When the Hf-N bond-breaking reaction in wet etching of an oxidized hafnium nitride surface (modeled as the cluster HfF3-NH2) by aqueous H3PO4 (with 3 extra explicit water molecules and 1 M etchant, route where the new group first attaches to the metal) is calculated with r2SCAN-D4/SMD//B3LYP-D4 (remark: this method missed its lab check; the metal has fewer neighbors than in many solids, so may react far more easily than its film; the metal may hold too few waters; ωB97M-V's barriers on metals are below measured ones), the Gibbs energy barrier at 25 °C (largest rise from the reactants or any minimum reached first) is 49.5 kJ/mol and the log10 of the Eyring rate per bond in s⁻¹ (25 °C, 1 mol/L of etchant) is 4.1.
When an ordered monolayer of the thiol C11H25NS (R-SH → RS* + ½ H2, R = 11-aminoundecyl) on pristine W(110) (grafting density 4.04 molecules/nm², 2 per simulation cell) is calculated with optB88-vdW on rev-vdW-DF2 geometries (remark: this kind of calculation missed its lab check; such changes were mostly too negative; noisy by about 0.05 eV), the change in work function on coating is -2.49 eV.
When Mg on C's site next to interstitial H in C in Fd-3m (in its lowest form at each charge) is calculated with HSE06 (remark: the spin is unsure; it may have changed its form), the transition level above the valence band top at -2% biaxial strain in the (001) plane in the most favourable orientation (+1/0) is 0.885 eV.
When the gas-phase reaction Hf(NEt2)(OMe)3 → Hf(OMe)3 + NEt2 is calculated with a collision-limit estimate on r2SCAN-D4//PBE0-D3(BJ) (remark: not checked against measurements), the log10 of an upper bound on the high-pressure rate constant in s⁻¹ (200 °C) is -17.9, the log10 of an upper bound on the high-pressure rate constant in s⁻¹ (300 °C) is -11.3 and the log10 of an upper bound on the high-pressure rate constant in s⁻¹ (400 °C) is -6.6.
When an In atom (with a share of the trapped electrons; neighbours O at 2.11, 2.13, 2.14 and 2.39 Å; nearest metal Ga at 3.00 Å; 1.9 Å from the defect) at an O vacancy (charge 0; the missing O was bonded to 2 In and 2 Ga; nearest metals In at 1.9 Å, Ga at 2.1 Å, Ga at 2.2 Å, In at 2.4 Å and Zn at 2.9 Å) in amorphous In-Ga-Zn oxide (In:Ga:Zn = 2:1:2) is calculated with r2SCAN ΔSCF (remark: not checked against measurements; a learned potential made the glass; it may ionize in a larger cell), the core-level In 3d binding-energy shift (relative to its element's mean in the defect-free film) is -0.90 eV.
When the oxidation of the Ga–As bond in the GaAs cluster model Ga(OH)2(H2O)-AsH2 by HO2⁻ in water (extra explicit H2O: 3, etchant: 1 mol/L, reaction type: multistep oxidation) is calculated with r2SCAN-D4/SMD//B3LYP-D4 (remark: this method missed its lab check; includes the metal's uptake of water; the metal may hold too few waters), the Gibbs energy of the third intermediate relative to the separated reactants (with the bond whole and a new group other than water on the metal after the oxidant has split, 25 °C) is -277.5 kJ/mol and the Gibbs energy of the fourth transition state relative to the separated reactants (Ga-As breaks and 2 H transfers, 25 °C) is -272.9 kJ/mol.
When a gain peak (mostly the N-H stretch of hydrogen-bonded NH bonded to Mo and Si) in the infrared difference spectrum (after less before, reacting groups only, field normal to the surface, 20 cm-1 line width) of the step N-H* + Mo(NtBu)2(NMe2)2 → N-Mo(NtBu)2(NMe2)* + HNMe2 on β-Si3N4(0001) (NH2: 6.0 nm⁻², NH: 6.0 nm⁻²) (A_cell = 1.5 nm²) is calculated with r2SCAN+rVV10 (remark: not checked against measurements; the product may have lower forms), the infrared intensity gained (per cell, as that of one line of the same height) is 63 km/mol.
When an H atom (neighbours In at 1.76 Å (which has 5 O); nearest O at 2.65 and 2.67 Å) at interstitial H (charge -1; as H on metal; nearest metals In at 1.8 Å, Ga at 2.9 Å, Ga at 3.0 Å, Ga at 3.2 Å and Ga at 3.3 Å) in amorphous In-Ga oxide (In:Ga = 1:1) is calculated with LAK on r2SCAN geometries (remark: such values missed their lab check, which had only other elements; a learned potential made the glass; usually not the lowest form at this charge), the quadrupole coupling C_Q of ²H is 0.057 MHz and the field-gradient asymmetry η is 0.12.
We ran optB88-vdW//rev-vdW-DF2 on the reaction Al(CH3)3* → Al(CH3)2* + CH3* on Al-terminated RuAl(100) precovered with 3.1 (Cp) per nm² (lateral cell area: 1.61 nm²) (remark: the same calculation in rev-vdW-DF2 missed its lab check on clean surfaces' barriers; an adsorbed state may be short-lived; the barrier may be far too high, as the path may not begin at the reactant's lowest pose) and found that its reverse activation barrier from the separately adsorbed products is 1.48 eV.
We ran PBEsol on the band of the bend of CH bonded to two C and Hf (mixed with the C-C stretch of CH bonded to two C and Hf; the 3rd highest in wavenumber of 6 such; 4 modes per cell) at the reacting site after the step O-H* + HfCp2Cl2 → O-Hf(C5H5)2Cl* + HCl on hydroxylated m-HfO2(-111) with 2.3 terminal and 2.3 bridging OH groups per nm² (A_cell = 1.3 nm²) (remark: such values missed their lab check in r2SCAN+rVV10; the product may have lower forms) and found that its harmonic wavenumber (intensity-weighted mean) is 1057 cm-1.
We ran PBEsol on Nb_2 cluster on Ru(0001) fully covered with H occupying the fcc hollow sites (lowest-energy isomer identified, without surface reaction) (remark: the same calculation in r2SCAN+rVV10 missed its lab check; rests on an intact structure that is metastable against reacting with the surface; the program warned about an electronic state) and found that its binding energy per atom against free atoms (positive if bound) is 5.89 eV.
When a single Ir atom adsorbed at the B step edge (triangular microfacet) of Hf(0001) is calculated with PBEsol (remark: the same calculation in r2SCAN+rVV10 missed its lab check on barriers; the adatom is metastable, as it's lower once it enters or rearranges the surface), the hopping barrier on the upper terrace is 0.343 eV, the hopping barrier along the step's foot is 0.204 eV, the barrier for descending the step by a hop, from its upper edge is 2.070 eV, the Ehrlich-Schwoebel barrier by a hop (descent saddle less terrace saddle) is 1.597 eV, the barrier for descending the step by exchange, from its upper edge is 0.532 eV and the Ehrlich-Schwoebel barrier by exchange (descent saddle less terrace saddle) is 0.060 eV.